Computed values

One impact of a neutral 15 eV Ar atom on tungsten (110) after deposition of 14.2 F per nm² onto the bare surface (incident along the normal, on a line that passes 1.68 Å from F 1.6 Å above the top and 1.37 Å from F 1.3 Å above the top, slab at 0 K, at the moment of the greatest force on the projectile) was studied in r²SCAN (remark: not checked against measurements; one trajectory, not a mean), where its relative potential energy (reference: substrate at rest, projectile far from the surface) equals 8.94 eV.